Simulation summary

InGaZnO4 in a low-density amorphous state at 5.53 g/cm³, In atom (bonded to 6 O at 2.11 to 2.34 Å), quenched sample no. 5, free of defects by r²SCAN (remark: such values missed their lab check, which had only other elements; a learned potential made the glass) => quadrupole coupling C_Q of ¹¹⁵In 175 MHz, field-gradient asymmetry η 0.87